{"formula": "ZrTeO4", "sg": "C2/c", "case": "(110) surface", "xc": "DFT (r2SCAN)", "surface formation energy [J/m²]": 0.15}
{"formula": "Sc₇Ti₄N₁₂", "sg": "P1̄", "case": "(22̄1)-oriented surface", "xc": "DFT (r2SCAN)", "surface formation energy [J/m²]": 1.32}
{"formula": "CaZn10In", "sg": "I41/amd", "case": "(100) surface", "xc": "DFT (r2SCAN)", "remark": "perhaps lowered by a distortion", "surface formation energy [J/m²]": 0.91}
{"formula": "GeS₂", "sg": "P4̄m2", "case": "(001)-oriented surface", "xc": "DFT (r2SCAN)", "surface formation energy [J/m²]": 0.03}
{"formula": "MgCu6Ga6", "sg": "Immm", "case": "(101) surface", "xc": "DFT (r2SCAN)", "surface formation energy [J/m²]": 1.00}
{"formula": "Hf₃Ag", "sg": "Pm3̄m", "case": "(111)-oriented surface", "xc": "DFT (r2SCAN)", "surface formation energy [J/m²]": 1.70}
{"formula": "Co₃PtGa₄", "sg": "P4/mmm", "case": "(110)-oriented surface", "xc": "DFT (r2SCAN)", "surface formation energy [J/m²]": 1.35}
{"formula": "LaScSb₂", "sg": "R3̄m", "case": "(101̄4)-oriented surface", "xc": "DFT (r2SCAN)", "surface formation energy [J/m²]": 0.55}
{"formula": "Ca₄NiO₅", "sg": "C2/m", "case": "(312̄)-oriented surface", "xc": "DFT (r2SCAN)", "surface formation energy [J/m²]": 0.75}
{"formula": "IrZn₂", "sg": "I4/mmm", "case": "(001)-oriented surface", "xc": "DFT (r2SCAN)", "surface formation energy [J/m²]": 0.94}
{"formula": "CaTiO₃", "sg": "R3c", "case": "(011̄5)-oriented surface", "xc": "DFT (r2SCAN)", "surface formation energy [J/m²]": 1.48}
{"formula": "perovskite CaNiH₃", "case": "(211)-oriented surface, NSP calculation", "xc": "DFT (r2SCAN)", "surface formation energy [J/m²]": 0.99}
{"formula": "ZrSnTe₃", "sg": "Pnma", "case": "(102)-oriented surface", "xc": "DFT (r2SCAN)", "surface formation energy [J/m²]": 0.09}
{"formula": "CsAgF₂", "sg": "P4/mmm", "case": "(112)-oriented surface", "xc": "DFT (r2SCAN)", "remark": "may be polar", "surface formation energy [J/m²]": 0.59}
{"formula": "cubic AlN", "sg": "F4̄3m", "case": "(110)-oriented surface", "xc": "DFT (r2SCAN)", "surface formation energy [J/m²]": 2.52}
{"formula": "AgSi₂SbAs₂", "sg": "Cmc2₁", "case": "(010)-oriented surface", "xc": "r²SCAN+rVV10", "surface formation energy [J/m²]": 0.61}